{"compound": "tetragonal BaO₂", "space_group": "I4/mmm", "system": "+2% strain applied along the [100] axis", "method": "optB88-vdW", "direction-averaged hole mass mh (harmonic mean) [m₀]": 2.974, "strain energy per atom [meV per atom]": 2.128, "σ (uniaxial, tension positive) [GPa]": 2.002}
{"compound": "GaAlO₃", "space_group": "Pmn2₁", "method": "DFT (PBE)", "remark": "doubtful", "direction-averaged hole mass mh (harmonic mean) [m₀]": 2.788}
{"compound": "ordered MgS₀.₈Te₀.₂", "space_group": "I4/m", "method": "DFT-LDA", "direction-averaged hole mass mh (harmonic mean) [m₀]": 0.809}
{"compound": "TiSiO₄", "space_group": "Cmmm", "method": "DFT-LDA", "direction-averaged hole mass mh (harmonic mean) [m₀]": 1.900}
{"compound": "GeSe", "system": "freestanding sheet, +1.6% uniaxial strain along the shortest lattice vector", "method": "DFT (PBEsol)", "direction-averaged hole mass mh (harmonic mean) [m₀]": 0.119, "strain energy per atom [meV per atom]": 1.210, "uniaxial stress (tension positive) [N/m]": 0.667}
{"compound": "ordered AlTe₀.₅Se₀.₅", "space_group": "R3m", "method": "PBE+D3", "direction-averaged hole mass mh (harmonic mean) [m₀]": 0.355, "Hill-averaged shear modulus GH [GPa]": 16.26, "Hill Young's modulus EH [GPa]": 41.04, "second-order elastic constant C11 [GPa]": 80.27, "second-order elastic constant C12 [GPa]": 20.88}
{"compound": "PbCaF₄", "space_group": "R3̄m", "method": "DFT (PBEsol)", "direction-averaged hole mass mh (harmonic mean) [m₀]": 4.652, "Hill-averaged shear modulus GH [GPa]": 28.27, "Hill Young's modulus EH [GPa]": 75.91, "second-order elastic constant C11 [GPa]": 110.0, "second-order elastic constant C12 [GPa]": 62.73}
{"compound": "ordered ScIn₀.₅Al₀.₅O₃", "space_group": "R3", "method": "DFT (PBE)", "remark": "doubtful", "direction-averaged hole mass mh (harmonic mean) [m₀]": 1.797}
{"compound": "ordered AlSb₀.₅As₀.₅", "space_group": "P4̄m2", "method": "DFT (r2SCAN)", "direction-averaged hole mass mh (harmonic mean) [m₀]": 0.224, "Hill-averaged shear modulus GH [GPa]": 37.83, "Hill Young's modulus EH [GPa]": 94.93, "second-order elastic constant C11 [GPa]": 122.1, "second-order elastic constant C12 [GPa]": 24.51}
{"compound": "CaSc₂ZrO₆", "space_group": "P2₁/c", "method": "DFT (PBE)", "direction-averaged hole mass mh (harmonic mean) [m₀]": 1.202}
{"compound": "Sc₂Ge₂Te₅", "space_group": "P3̄m1", "system": "biaxially strained by +3% in the (0001) plane", "method": "DFT-LDA", "direction-averaged hole mass mh (harmonic mean) [m₀]": 0.385}
{"compound": "ZrGeO₄", "space_group": "P4̄m2", "method": "LAK", "remark": "doubtful", "direction-averaged hole mass mh (harmonic mean) [m₀]": 1.603}
{"compound": "Sc₂AlGa₃N₆", "space_group": "P2/m", "method": "DFT (r2SCAN)", "remark": "doubtful", "direction-averaged hole mass mh (harmonic mean) [m₀]": 0.622}
{"compound": "ordered Y₃Sc₀.₅In₀.₅N₄", "space_group": "C2/m", "system": "+4.5% strain applied along the [100] axis", "method": "DFT (PBEsol)", "direction-averaged hole mass mh (harmonic mean) [m₀]": 0.509, "strain energy per atom [meV per atom]": 25.42, "σ (uniaxial, tension positive) [GPa]": 13.46}
{"compound": "ScAlO₃", "space_group": "C2/m", "system": "biaxially strained by -0.75% in the (001) plane", "method": "DFT (PBE)", "remark": "doubtful", "direction-averaged hole mass mh (harmonic mean) [m₀]": 2.204}
{"compound": "GaTe", "system": "freestanding sheet, biaxial in-plane strain ε = +2.4%", "method": "DFT-LDA", "direction-averaged hole mass mh (harmonic mean) [m₀]": 1.356, "strain energy per atom [meV per atom]": 9.937, "average in-plane stress (tensile positive) [N/m]": 1.778}